Q: What does G₀W₀@r2SCAN + r2SCAN+rVV10 relaxation energies give for Si on Se's site in 2H-MoSe2 [P63/mmc] (remark: not converged with the cell's size; not checked against measurements)?
A: The (0/-1) acceptor level above the valence band is 0.64 eV.

Q: What does HSE06 hybrid DFT give for In on C's site in C [Fd-3m] (remark: not converged with the cell's size; the host's gap may be too narrow; not checked against measurements)?
A: The (+1/0) donor level above the valence band is 0.73 eV, the (+1/0) donor level below the conduction band is 4.57 eV, the (0/-1) acceptor level above the valence band is 1.58 eV and the (0/-1) acceptor level below the conduction band is 3.72 eV.